Computed values

Compound, Space group, System, Functional, Average In 3d5/2 binding energy (core-hole method) [eV], Span of 3d5/2 XPS binding energies over all indium sites [eV]
In3AsSe6, #2, element: In, "r²SCAN, with a core hole", 444.17, 0.25